DFT results

| Crystal | Symmetry | System | Functional | Result |
|---|---|---|---|---|
| Ni₂MnTe₃ | Pmmn, no. 59 | - | r2SCAN+rVV10 | largest atomic moment 3.67 μB; magnetisation 0.00 T; size of the spin polarisation at Fermi level 0.00 %; lead of parallel spins over the best other order -21 meV per magnetic atom |
| Sc₂₀O₁₉ | I4/m, no. 87 | (120) facet | r2SCAN meta-GGA | adsorption energy of whole NH3 in r2SCAN -1.13 eV |
| RhSiTe | Pbca | - | HSE06 hybrid DFT | calculated band gap 0.7 eV |
| InGe₂Sb | I-42d, no. 122 | - | DFT (PBEsol) | formation energy 0.1 eV per atom |